Computed values

B3LYP-D4/C-PCM predicts that the first transition state encountered when HF and H3O⁺ jointly cleave the Hf-O bond of Hf(OH)F2-OHf(OH)3 (a cluster representing HfO2) in aqueous solution (3 further explicit waters, etchant at 1 mol/L, its parts already together, a path on which the metal first binds the new group; at this point: Hf-F forms) (remark: a structure keeps a stray imaginary mode) has an internuclear distance of the scissile Hf–O bond to the leaving group of 1.964 Å, an absolute value of the imaginary frequency of 136 cm-1, a hafnium–fluorine separation along the forming bond of 2.799 Å and an angle between the forming bond and the leaving-group bond of 73 deg.
DFT (r2SCAN) predicts that interstitial W in Ta4N5 [I4/m] has a Bader charge on W of 1.44 e, an atomic magnetic moment of tungsten of 0.26 μ_B, a relaxation volume ΔV_rel of 6.3 Å³ and a minimum W-N distance of 2.17 Å.
ωB97X-D3(BJ) predicts that the transition state for the gas-phase protolysis reaction Sn(CH3)F3 + HF → SnF4 + CH4 (reaction path with spin multiplicity 1) has an interatomic distance R(H-C) of the incipient bond of 1.35 Å and a forming-bond H-C Mayer BO of 0.46.
PBEsol on r2SCAN+rVV10 geometries gives Hf-substituted perovskite BaZrO3 (6 Hf on Zr sites per 8 formula units) (single SQS, zero stress, space group P4/mmm, pseudocubic axes a ≤ b ≤ c) (remark: not checked against measurements) a mean Born effective charge Z*aa of Zr of 5.96 e, an average Born dynamical charge of Zr along b of 5.96 e, a ⟨Z*cc⟩ of Zr of 6.15 e, a mean Born effective charge Z*aa of O of -2.89 e, an average Born dynamical charge of O along b of -2.89 e and a ⟨Z*cc⟩ of O of -2.90 e.